amorphous oxide of In and Ga in the atomic ratio 2:1, hydroxyl's O at interstitial H (charge +1)
functional: DFT-r2SCAN
remark: such values missed their lab check; a learned potential made the glass; some sites include a lasting rearrangement of the glass
¹⁷O quadrupole coupling constant magnitude C_Q averaged over the 11 sites where the ¹⁷O bonds to 3 In: 4.47 MHz
mean magnitude of the ¹⁷O quadrupolar coupling constant C_Q over the 3 sites coordinated by 1 In and 1 Ga: 6.11 MHz
mean magnitude of the ¹⁷O quadrupolar coupling constant C_Q over the 7 sites coordinated by 1 In and 2 Ga: 4.49 MHz

amorphous In-Ga-Zn oxide (In:Ga:Zn = 1:1:4), O atom (of those within 4 Å) whose 1s level changes most at interstitial H (charge -1)
functional: DFT-r2SCAN
remark: such values missed their lab check; a learned potential made the glass; some sites include a lasting rearrangement of the glass; most sites probably have a lower form
mean magnitude of the ¹⁷O quadrupolar coupling constant C_Q over the 5 sites coordinated by 1 In and 3 Zn: 2.88 MHz

amorphous In-Ga-Zn-O (In:Ga:Zn = 1:2:1), hydroxyl's O at interstitial H (charge +1)
functional: HSE06 on r2SCAN geometries
remark: such values missed their lab check; a learned potential made the glass; some sites include a lasting rearrangement of the glass
mean magnitude of the ¹⁷O quadrupolar coupling constant C_Q over the 3 sites coordinated by 2 In and 1 Zn: 5.93 MHz
mean magnitude of the ¹⁷O quadrupolar coupling constant C_Q over the 5 sites coordinated by 1 In and 1 Ga: 5.95 MHz
magnitude of the ¹⁷O quadrupole coupling constant C_Q (e²qQ/h), mean of 3 sites bonded to 1 In, 1 Ga and 1 Zn: 5.27 MHz

amorphous oxide of In and Ga in the atomic ratio 1:5, O atom (of those within 4 Å) whose 1s level changes most at interstitial H (charge -1)
functional: HSE06 on r2SCAN geometries
remark: such values missed their lab check; a learned potential made the glass; some sites include a lasting rearrangement of the glass; most sites probably have a lower form
mean absolute ¹⁷O NQCC (C_Q) of 32 oxygen sites: 5.21 MHz
min abs(C_Q) of ¹⁷O over 32 sites: 2.36 MHz
32-site maximum of the magnitude of C_Q = eQV_zz/h for O-17: 6.96 MHz
variability (1 SD) in the magnitude of the ¹⁷O QCC (C_Q) across 32 sites: 1.22 MHz
¹⁷O quadrupole coupling constant magnitude C_Q averaged over the 14 sites where the ¹⁷O bonds to 3 Ga: 5.60 MHz
mean magnitude of the ¹⁷O quadrupolar coupling constant C_Q over the 3 sites coordinated by 2 In and 1 Ga: 5.09 MHz

amorphous In-Ga-Zn-O (In:Ga:Zn = 1:3:2), hydroxyl's O at interstitial H (charge +1)
functional: LAK on r2SCAN geometries
remark: such values missed their lab check; a learned potential made the glass; some sites include a lasting rearrangement of the glass
mean magnitude of the ¹⁷O quadrupolar coupling constant C_Q over the 3 sites coordinated by 1 Ga and 2 Zn: 4.42 MHz
mean magnitude of the ¹⁷O quadrupolar coupling constant C_Q over the 6 sites coordinated by 1 In and 1 Ga: 6.24 MHz
magnitude of the ¹⁷O quadrupole coupling constant C_Q (e²qQ/h), mean of 4 sites bonded to 1 In, 1 Ga and 1 Zn: 6.01 MHz
mean magnitude of the ¹⁷O quadrupolar coupling constant C_Q over the 3 sites coordinated by 1 In and 1 Zn: 5.99 MHz
mean magnitude of the ¹⁷O quadrupolar coupling constant C_Q over the 5 sites coordinated by 1 In and 2 Zn: 5.54 MHz

amorphous oxide of In and Ga in the atomic ratio 3:1, O atom (of those within 4 Å) whose 1s level changes most at an O vacancy holding one H (charge +1)
functional: DFT-r2SCAN
remark: such values missed their lab check; a learned potential made the glass; some sites aren't minima in HSE06; some sites include a lasting rearrangement of the glass
mean absolute ¹⁷O NQCC (C_Q) of 24 oxygen sites: 3.37 MHz
min abs(C_Q) of ¹⁷O over 24 sites: 0.93 MHz
24-site maximum of the magnitude of C_Q = eQV_zz/h for O-17: 6.83 MHz
variability (1 SD) in the magnitude of the ¹⁷O QCC (C_Q) across 24 sites: 1.62 MHz
mean magnitude of the ¹⁷O quadrupolar coupling constant C_Q over the 4 sites coordinated by 2 In and 1 Ga: 4.74 MHz
¹⁷O quadrupole coupling constant magnitude C_Q averaged over the 4 sites where the ¹⁷O bonds to 3 In: 5.15 MHz

amorphous In-Ga-Zn-O (In:Ga:Zn = 5:1:6), O atom (of those within 4 Å) whose 1s level changes most at an O vacancy holding two H (charge 0)
functional: LAK on r2SCAN geometries
remark: such values missed their lab check; a learned potential made the glass; some sites include a lasting rearrangement of the glass
mean absolute ¹⁷O NQCC (C_Q) of 6 oxygen sites: 2.20 MHz
min abs(C_Q) of ¹⁷O over 6 sites: 1.49 MHz
6-site maximum of the magnitude of C_Q = eQV_zz/h for O-17: 2.98 MHz
variability (1 SD) in the magnitude of the ¹⁷O QCC (C_Q) across 6 sites: 0.51 MHz

amorphous InGaZnO₄ quenched at 3 K/ps, O atom (of those within 4 Å) whose 1s level changes most at interstitial H (charge -1)
functional: HSE06 on r2SCAN geometries
remark: such values missed their lab check; a learned potential made the glass; most sites include a lasting rearrangement of the glass; most sites probably have a lower form
mean absolute ¹⁷O NQCC (C_Q) of 31 oxygen sites: 4.01 MHz
min abs(C_Q) of ¹⁷O over 31 sites: 2.10 MHz
31-site maximum of the magnitude of C_Q = eQV_zz/h for O-17: 6.24 MHz
variability (1 SD) in the magnitude of the ¹⁷O QCC (C_Q) across 31 sites: 1.16 MHz

amorphous In-Zn oxide (In:Zn = 2:1), hydroxyl's O at interstitial H (charge -1; with two electrons trapped on metals)
functional: DFT-r2SCAN
remark: such values missed their lab check; a learned potential made the glass; most sites may ionize in a larger cell; some sites aren't minima in HSE06; most sites include a lasting rearrangement of the glass; most sites are probably less stable than at charge +1
¹⁷O quadrupole coupling constant magnitude C_Q averaged over the 6 sites where the ¹⁷O bonds to 3 In: 4.98 MHz
mean magnitude of the ¹⁷O quadrupolar coupling constant C_Q over the 3 sites coordinated by 1 In and 1 Zn: 4.70 MHz
mean magnitude of the ¹⁷O quadrupolar coupling constant C_Q over the 9 sites coordinated by 1 In and 2 Zn: 5.76 MHz

amorphous In-Ga-Zn-O (In:Ga:Zn = 2:1:2), O atom (of those within 4 Å) whose 1s level changes most at an O vacancy (charge 0)
functional: LAK on r2SCAN geometries
remark: such values missed their lab check; a learned potential made the glass; some sites may ionize in a larger cell; some sites include a lasting rearrangement of the glass
mean absolute ¹⁷O NQCC (C_Q) of 27 oxygen sites: 3.32 MHz
min abs(C_Q) of ¹⁷O over 27 sites: 0.63 MHz
27-site maximum of the magnitude of C_Q = eQV_zz/h for O-17: 5.03 MHz
variability (1 SD) in the magnitude of the ¹⁷O QCC (C_Q) across 27 sites: 1.19 MHz
magnitude of the ¹⁷O quadrupole coupling constant C_Q (e²qQ/h), mean of 5 sites bonded to 2 In, 1 Ga and 1 Zn: 2.27 MHz

amorphous In-Ga-Zn oxide (In:Ga:Zn = 3:1:1), O atom (of those within 4 Å) whose 1s level changes most at an O vacancy (charge 0)
functional: HSE06 on r2SCAN geometries
remark: such values missed their lab check; a learned potential made the glass; some sites may ionize in a larger cell; some sites aren't minima in HSE06; some sites include a lasting rearrangement of the glass
¹⁷O quadrupole coupling constant magnitude C_Q averaged over the 6 sites where the ¹⁷O bonds to 3 In: 5.25 MHz
mean magnitude of the ¹⁷O quadrupolar coupling constant C_Q over the 4 sites coordinated by 3 In and 1 Ga: 2.58 MHz
magnitude of the ¹⁷O quadrupole coupling constant C_Q (e²qQ/h), mean of 3 sites bonded to 1 In, 1 Ga and 2 Zn: 2.97 MHz

amorphous Ga-Zn oxide (Ga:Zn = 5:1), hydroxyl's O at interstitial H (charge +1)
functional: HSE06 on r2SCAN geometries
remark: such values missed their lab check; a learned potential made the glass; some sites include a lasting rearrangement of the glass
mean magnitude of the ¹⁷O quadrupolar coupling constant C_Q over the 4 sites coordinated by 1 Ga and 1 Zn: 6.55 MHz

amorphous oxide of In and Zn in the atomic ratio 1:1, O atom (of those within 4 Å) whose 1s level changes most at an O vacancy holding one H (charge -1; with two electrons trapped on metals)
functional: DFT-r2SCAN
remark: such values missed their lab check; a learned potential made the glass; most sites may ionize in a larger cell; some sites aren't minima in HSE06; most sites are probably less stable than at charge +1
mean absolute ¹⁷O NQCC (C_Q) of 18 oxygen sites: 3.02 MHz
min abs(C_Q) of ¹⁷O over 18 sites: 1.89 MHz
18-site maximum of the magnitude of C_Q = eQV_zz/h for O-17: 4.86 MHz
variability (1 SD) in the magnitude of the ¹⁷O QCC (C_Q) across 18 sites: 0.77 MHz
mean magnitude of the ¹⁷O quadrupolar coupling constant C_Q over the 8 sites coordinated by 2 In and 2 Zn: 2.87 MHz
mean magnitude of the ¹⁷O quadrupolar coupling constant C_Q over the 3 sites coordinated by 3 In and 1 Zn: 2.61 MHz